Crystal	Symmetry	System	Method	Remark	Result
wurtzite AlN with Zn on 16.7% of the cation sites and Zr on 16.7% of the cation sites	-	stress-free, one quasi-random Al32Zn8Zr8N48 cell, uniform polarization reversal through the layered hexagonal structure	GGA-PBEsol	the same calculation in r2SCAN+rVV10 missed its lab check; real films switch at far lower fields	intrinsic coercive field from the maximum slope of the switching path, forward 17.4 MV/cm; theoretical intrinsic coercivity from the steepest slope of the polarization-reversal path, backward 17.1 MV/cm
Nb(110) with 3.3 F per nm² on its terrace	-	etch step *NbOF + *F → NbOF2(g) (the Nb is an adatom, and takes F from the terrace), 1.23 nm² cell	r2SCAN+rVV10	not checked against measurements; the open-shell product is less sure	ΔE_rxn including desorption of the products 5.00 eV
MnP-type zirconium monotelluride	Pnma, orthorhombic	crystal structure from r²SCAN, cell edges b, c, a in order of increasing length	r2SCAN + Boltzmann transport with a constant mean free path	this method missed its lab check	ordinary R_H at 295 K (H ∥ a, low-field limit, negative if electron-like) -18.3 ×10⁻¹⁰ m³/C; ordinary Hall coefficient for B ∥ b and ω_cτ ≪ 1 at 295 K (R_H < 0 for electrons) 9.75 ×10⁻¹⁰ m³/C; low-field ordinary Hall coefficient R_H at 295 K for B ∥ c -26.0 ×10⁻¹⁰ m³/C; direction-averaged initial slope dρ_H/dB of the ordinary Hall resistivity at 295 K (negative if electron-like) -11.5 ×10⁻¹⁰ m³/C
3R-MoS2	R3m	In on Mo's site	r2SCAN+rVV10	-	nearest-neighbour In–S distance, charge state -2 2.54 angstrom; off-center displacement of In (charge state -2) 0.02 angstrom; nearest-neighbour In–S distance, charge state -3 2.54 angstrom; off-center displacement of In (charge state -3) 0.03 angstrom
Zr-substituted InGaZnO₄ (R3m, 25% of the In sublattice, 3.1×10²¹ cm⁻³)	-	crystal with separate Ga and Zn layers, neutral dopants in a periodic supercell, undoped r2SCAN lattice parameters, without SOC	HSE06 on r2SCAN geometries	this method missed its lab check	m*_opt (electrons) 0.673 mₑ; ω_p (unscreened) 2.51 eV
SiH2I2 adsorbed on Si-terminated PtSi(011) (axes b < a < c) precovered with 3.8 CH2CHCH2 per nm²	-	slab cell with a surface area of 1.58 nm²	RPBE//rev-vdW-DF2	the same calculation in rev-vdW-DF2 missed its lab check on clean surfaces	binding energy to the surface (negative if bound) 0.52 eV
Zr2Ag	I4/mmm	r2SCAN structure	HSE06 + Boltzmann transport with a constant relaxation time	the same calculation in r2SCAN missed its lab check on Hall coefficients for a constant mean free path; the mean Hall coefficient's sign depends on the scattering that is assumed	ordinary R_H at 295 K (H ∥ a, low-field limit, negative if electron-like) 7.02 ×10⁻¹⁰ m³/C; low-field ordinary Hall coefficient R_H at 295 K for B ∥ c 1.93 ×10⁻¹⁰ m³/C; direction-averaged initial slope dρ_H/dB of the ordinary Hall resistivity at 295 K (negative if electron-like) 5.32 ×10⁻¹⁰ m³/C
Ge(110):H (1 H per top Ge)	-	etch step (*Ge)(*GeH)2GeH + HF(g) + NH3(g) → (*Ge)(*GeH)2GeF + H2(g) + NH3(g) (HF replacing H, with NH3 as the proton's relay), A_cell = 1.36 nm²	r2SCAN+rVV10	this method missed its lab check on barriers	activation barrier relative to the adsorbed reactants 1.33 eV; E(TS) − E(separated reactants) 0.44 eV; activation energy of the reverse reaction starting from the adsorbed products 1.18 eV
reactant adduct in the vapor-phase ligand-exchange step RhF₆ + AlH(CH₃)₂ → RhHF₅ + Al(CH₃)₂F	-	quartet state	ωB97M-V//ωB97X-D3(BJ)	not checked against measurements	ΔH(298 K) relative to separated reactants -385.3 kJ mol⁻¹
monoclinic zirconium oxide	P2₁/c, monoclinic	Rh-for-Zr substitution (Rh_Zr), lowest-energy configuration for each charge state	DD-r2SCAN	the supercell may bias an open shell's anisotropy; not checked against measurements	algebraically smallest eigenvalue of P_ij, the elastic dipole tensor, in the 0 charge state (positive if the crystal expands) -12.2 eV; intermediate eigenvalue of the elastic dipole tensor in charge state 0 (positive for lattice expansion) -1.8 eV; maximum eigenvalue of the elastic dipole tensor P_ij for q = 0 (positive = expansive) 3.0 eV
benzaldehyde adsorbed on amorphous Si3N4 with 4.3 NH2 and 4.3 NH per nm²	-	coverage 0.86 per nm², reacted: its O on 1 Si, 1 of its C on 1 N, inserted into a surface bond, and in the surface 1 Si-N bond opened and 1 Si-N bond formed	r2SCAN+rVV10	not checked against measurements; one small patch, and a learned potential made the glass; the surface is metastable, as it has a lower form; other products may be lower	energy change on reactive adsorption of the gas-phase molecule (negative if exothermic) -1.45 eV
an isolated pair of neutral Si and Zn atoms	-	lowest electronic state found, head-on collision, by centre-of-mass energy	scalar-relativistic LDA	not checked against measurements	distance of closest approach at 1000 eV 0.4655 angstrom; distance of closest approach at 3000 eV 0.3111 angstrom